Simulation summary

compound; symmetry; case; functional; remark; result
Sc5SbBi4; Immm; -; vdW-DF3-opt1; -; density of states within about 0.2 eV of the Fermi level 0.197 states/eV per atom
Ba2PtGa; R3m; -; WC; -; density of states within about 0.2 eV of the Fermi level 1.045 states/eV per atom
CaCu3B; P-6m2; -; hybrid DFT (HSE06); -; density of states within about 0.2 eV of the Fermi level 0.253 states/eV per atom
Ta4Re; R-3m; -; WC; -; density of states within about 0.2 eV of the Fermi level 0.884 states/eV per atom
VRuCoSi3; R3m; -; DFT (LDA); -; density of states within about 0.2 eV of the Fermi level 0.725 states/eV per atom
Au5AgGa; P4/mmm; -; DFT (r2SCAN); doubtful; density of states within about 0.2 eV of the Fermi level 0.323 states/eV per atom
TiAl2Si2; P-3m1; at the lattice parameters of ScAl2Si2; DFT (PBEsol); -; "density of states within about 0.2 eV of the Fermi level 0.475 states/eV per atom; Drude plasma energy (mean over directions) 2.314 eV; Drude plasma energy (in the basal plane) 2.563 eV; Drude plasma energy (along c) 1.710 eV; resistivity times mean free path, ρλ (mean over directions) 29.66 10⁻¹⁶ Ω m²; resistivity times mean free path, ρλ (in the basal plane) 25.27 10⁻¹⁶ Ω m²"
GaSnSb; P-3m1; -; DFT (LDA); -; "density of states within about 0.2 eV of the Fermi level 0.045 states/eV per atom; shear modulus (Hill average) 29.37 GPa; Young's modulus (Hill average) 73.71 GPa; elastic constant C11 91.39 GPa; elastic constant C12 29.42 GPa; elastic constant C13 26.85 GPa"